Computed values

Q: What does r²SCAN give for ordered In$_{0.2}$Ga$_{0.8}$Sb in I-4, #82?
A: The conduction-band effective mass is 0.02 m_e.

Task: estimate the N12 result for ordered Cd$_{0.8}$Zn$_{0.2}$Se in I-4m2, #119.
Answer: calculated VBM–CBM gap 0.67 eV

Q: What does HSEsol+SOC give for Hf$_4$PdIn in P2/m, #10?
A: The volume per atom is 20.4 Å³ per atom.

Task: estimate the MS-B86bl result for Ti$_2$HfN$_3$ in Immm, #71.
Answer: density of states N(E) averaged over approximately E$_F$ ± 0.2 eV 0.404 states/eV per atom